## bare W(110) versus amorphous SiO2 with 4.1 OH per nm², initial uptake of bis(cyclopentadienyl)dimethylhafnium after the inhibitor butanal (100 Pa; a full layer wherever it stays), precursor at 10 Pa
transition-state theory on rev-vdW-DF2//r2SCAN+rVV10 (no better than guessing on published processes) results
remark: this method missed its lab check on sticking probabilities; first steps on ideal surfaces, not a film's selectivity; one patch of a glass that a learned potential made; the slab has a lower form; this approach missed its lab check on selectivity; uptake on W(110) is rough
log10 of the W(110)/SiO₂ uptake rate ratio at 150 °C: -5.9
log10 of the W(110)/SiO₂ uptake rate ratio at 250 °C: -5.8
log10 of the W(110)/SiO₂ uptake rate ratio at 350 °C: -6.3